Calculated properties

1. CaLuS₂ (space group P4/mmm, #123): r²SCAN mass density 5.562 g/cc, ⟨dNN⟩ 2.748 Å, lattice parameter a 3.895 Å, unit cell dimension c 5.495 Å, average of the 6 shortest interatomic distances from the Lu site 2.752 Å
2. Cd₄In₆O₁₂Te (space group I-43m, #217): r²SCAN mass density 5.231 g/cc, ⟨dNN⟩ 2.106 Å, lattice parameter a 9.746 Å, mean bond length at the Cd site for 3-fold coordination 2.192 Å
3. Sc₃In₂GaN₆ (space group P2/m, #10): r²SCAN mass density 6.191 g/cc, ⟨dNN⟩ 2.232 Å, lattice parameter a 5.569 Å, b-axis length 3.183 Å, unit cell dimension c 7.841 Å, conventional-cell β 90.59 deg
4. La₄RuCu (space group Cmmm, #65): r²SCAN mass density 5.961 g/cc, ⟨dNN⟩ 2.821 Å, lattice parameter a 9.361 Å, b-axis length 9.752 Å, unit cell dimension c 4.396 Å, average of the 6 shortest interatomic distances from the Cu site 2.958 Å
5. Zr8Pt2AgAu (space group I4/mmm): r²SCAN mass density 9.565 g/cc, ⟨dNN⟩ 2.942 Å, lattice parameter a 4.720 Å, unit cell dimension c 22.21 Å, mean bond length at the Ag site for 12-fold coordination 3.112 Å, mean bond length at the Au site for 12-fold coordination 3.112 Å
6. HfSi₄C₃Ge₂ (space group Cm, #8): r²SCAN mass density 5.334 g/cc, ⟨dNN⟩ 2.012 Å, lattice parameter a 10.83 Å, b-axis length 3.414 Å, unit cell dimension c 8.747 Å, conventional-cell β 114.7 deg
7. Sn₃Se₂Te (space group P2₁/m, #11): r²SCAN mass density 6.090 g/cc, lattice parameter a 7.500 Å, b-axis length 4.337 Å, conventional-cell β 90.15 deg, average of the 6 shortest interatomic distances from the Sn site 3.081 Å
8. PbIn₄P₄Se (space group R3m, #160): HSE06 mass density 5.164 g/cc, ⟨dNN⟩ 2.603 Å, lattice parameter a 4.216 Å, unit cell dimension c 54.49 Å, average of the 4 shortest interatomic distances from the Pb site 2.909 Å
9. TiCu2Al (space group Fm-3m), -1% biaxial strain in the (110) plane: r²SCAN mass density 6.356 g/cc, ⟨dNN⟩ 2.562 Å, minimum first-shell distance around Cu 2.560 Å, longest Cu–X distance (X = first-shell neighbor) 2.596 Å, strain along the (110) plane normal 0.661 %
10. Pt₃Ni₂In (space group P4/mmm, #123): PBEsol mass density 15.92 g/cc, ⟨dNN⟩ 2.621 Å, lattice parameter a 2.879 Å, unit cell dimension c 10.29 Å, average of the 12 shortest interatomic distances from the In site 2.843 Å
11. MnFeNiGa (space group Imm2, #44): r²SCAN mass density 8.498 g/cc, ⟨dNN⟩ 2.476 Å, mean bond length at the Fe site for 8-fold coordination 2.476 Å
12. AlP (space group I4mm, #107): r²SCAN mass density 2.742 g/cc, ⟨dNN⟩ 2.373 Å, lattice parameter a 3.428 Å, unit cell dimension c 5.973 Å, average of the 5 shortest interatomic distances from the Al site 2.475 Å [measured: AlP (cubic, F-43m): density = 2.4 g/cm³ (300 K)]
13. InAl₂GaSb₄ (space group I-4, #82): r²SCAN mass density 4.917 g/cc, ⟨dNN⟩ 2.690 Å, lattice parameter a 6.257 Å, unit cell dimension c 12.52 Å, mean bond length at the Al site for 4-fold coordination 2.677 Å, mean bond length at the Ga site for 4-fold coordination 2.673 Å
14. Zr2VS2Se4 (space group P3m1): r2SCAN+D3(BJ) mass density 4.949 g/cc, ⟨dNN⟩ 2.573 Å, lattice parameter a 3.650 Å, unit cell dimension c 17.84 Å, average of the 6 shortest interatomic distances from the V site 2.499 Å
15. GeSbO₂I (space group I4mm, #107): HSE06 mass density 6.102 g/cc, ⟨dNN⟩ 2.424 Å, lattice parameter a 3.806 Å, unit cell dimension c 13.27 Å, average of the 4 shortest interatomic distances from the Ge site 2.178 Å
16. Sr₂Cd₂SiGe (space group P4mm, #99): r²SCAN mass density 5.320 g/cc, ⟨dNN⟩ 2.995 Å, lattice parameter a 4.547 Å, unit cell dimension c 7.560 Å, average of the 4 shortest interatomic distances from the Cd site 2.853 Å